Computed values

Within HISS, the point defect Tl_In in La3InO (No. 166) (1 in 7) is found to have an electronic density of states near the Fermi level (within about 0.4 eV) of 0.522 states/eV per atom. Within r2SCAN, As substituting for S in a sheet of Cu2VS4 (1 in 16) is found to have an electronic density of states near the Fermi level (within about 0.4 eV) of 0.350 states/eV per atom. Within HSEsol, a KHBr2(11-20) slab (No. 194) (10.2 Å film) is found to have a theoretical lowest direct band-gap energy E_dir of 5.590 eV. a CaPd2Au4(101) slab (No. 139) (8.4 Å film) was studied in r2SCAN+SOC (remark: doubtful), where its electronic density of states near the Fermi level (within about 0.2 eV) equals 0.351 states/eV per atom. Within HSE06, Zn substituting for Cu in BaCu2O2 (I41/amd) (1 in 12) (remark: doubtful: the moment doesn't fit the electron count, so bands are partly filled on this k-mesh) is found to have a theoretical widest band gap in the vicinity of the Fermi level of 2.249 eV, a theoretical HOMO-LUMO gap of 0.000 eV, a total magnetic moment per cell of 0.737 Bohr magnetons and a largest local spin magnetic moment μ_spin of 0.118 Bohr magnetons. Within r2SCAN-L, the point defect Cd_Al in Mg3Ag4Al (No. 166) (1 in 4) (remark: doubtful: it includes the strain energy of another functional's geometry) is found to have a substitution energy of 0.0 eV. As substituting for S (next to 2 Hg and 2 Zn) in MgHg3Zn2S6 (Cm) (1 in 18) was studied in HSE06, where its theoretical widest band gap in the vicinity of the Fermi level equals 0.726 eV, its total magnetic moment per cell equals 1 Bohr magnetons and its largest local spin magnetic moment μ_spin equals 0.254 Bohr magnetons. The point defect Sn_Ti (site 1 of 4) in Ti4VC2N3 (No. 160) (1 in 16) was studied in r2SCAN+SOC, where its electronic density of states near the Fermi level (within about 0.4 eV) equals 0.382 states/eV per atom. The point defect Nb_Zr (15-fold site) in Zr3IrN (No. 63) (1 in 18) was studied in SG4 (remark: doubtful: it includes the strain energy of another functional's geometry), where its substitution energy equals 0.7 eV. Within PBEsol, the neutral point defect Sn_Se (2-fold site) in a sheet of Sn3Se3S (28-atom cell) is found to have a geometric thickness (center to center of the outermost atoms) of 7.455 Å, an average outward displacement of the defect's nearest neighbors of -0.100 Å and a largest host-atom relaxation distance of 0.432 Å. A (101) film of TaRu5Si4 (about 9 Å thick (on the ordered crystal's own axes), with Ir for the outermost Ru) was studied in PBEsol, where its mean NN distance equals 2.444 Å, its geometric thickness (center to center of the outermost atoms) equals 7.605 Å and its distance from a substituted site to the nearest host atom in the film equals 2.438 Å. Ni2AuCuSn4 (No. 164) was studied in MACE-MPA-0 (machine-learned potential), where its ΔH_f equals -0.2 eV atom⁻¹. Within optB88-vdW, a TaAu5(10-10) slab (No. 189) (17.1 Å film) is found to have a work function φ of 5.2 eV. Within LDA, PtTeSeS3 (No. 2) (remark: doubtful: it includes the strain energy of another functional's geometry) is found to have a ΔH_f of -0.2 eV atom⁻¹. Within r2SCAN, Ga4Al4N7As (No. 8) is found to have a cell length a of 21.96 Å, a length of lattice vector b of 3.242 Å, a unit cell dimension c of 5.643 Å and an angle β between the conventional lattice vectors a and c of 104.8 degrees. Within MS-B86bl, Heusler TiNi2Al is found to have an electronic density of states near the Fermi level (within about 0.4 eV) of 0.738 states/eV per atom.